Computed values

compound, system, theory, remark, result
amorphous oxide of In and Ga in the atomic ratio 1:2, "Ga atom (bonded to 4 O at 1.80 to 2.00 Å), melt-quench model no. 8, without defects", r2SCAN with semicore states, such values missed their lab check; a learned potential made the glass, C_Q(⁷¹Ga) 24.1 MHz
amorphous Ga2O3, "Ga atom (bonded to 5 O at 1.87 to 1.97 Å), melt-quench model no. 7, without defects", r2SCAN with semicore states, "such values missed their lab check; a learned potential made the glass; the sign means little, as η is near 1", C_Q(⁷¹Ga) 13.7 MHz
amorphous oxide of In and Ga in the atomic ratio 1:5, "Ga atom (bonded to 5 O at 1.89 to 1.98 Å), melt-quench model no. 4, without defects", LAK on r2SCAN geometries, such values missed their lab check; a learned potential made the glass, C_Q(⁷¹Ga) 26.4 MHz
amorphous In-Ga-Zn oxide (In:Ga:Zn = 1:4:1), "Ga atom (bonded to 4 O; 3.26 Å from the defect) at interstitial H (charge +1; as a hydroxyl; nearest metals Zn at 2.4 Å, Ga at 2.6 Å, In at 2.7 Å, Ga at 2.9 Å and Ga at 3.3 Å)", r2SCAN meta-GGA, such values missed their lab check; a learned potential made the glass, C_Q(⁷¹Ga) -12.7 MHz; EFG tensor asymmetry 0.28